First-principles data

G0W0@r2SCAN (with r2SCAN's spin-orbit coupling added) gives CaHfO3 in #74 a computed G0W0+SOC direct band gap of 6.37 eV and a computed G0W0+SOC direct–fundamental gap difference of 0.00 eV.
G0W0@r2SCAN (with r2SCAN's spin-orbit coupling added) gives LuOCl in R-3m a computed G0W0+SOC direct band gap of 7.05 eV and a computed G0W0+SOC direct–fundamental gap difference of 0.15 eV.
G0W0@r2SCAN (with r2SCAN's spin-orbit coupling added) gives KBa2IO6 in Fm-3m a computed G0W0+SOC direct band gap of 5.74 eV and a computed G0W0+SOC direct–fundamental gap difference of 0.00 eV.
G0W0@r2SCAN (with r2SCAN's spin-orbit coupling added) gives Be4OI6 in #146 a computed G0W0+SOC direct band gap of 5.45 eV and a computed G0W0+SOC direct–fundamental gap difference of 0.00 eV.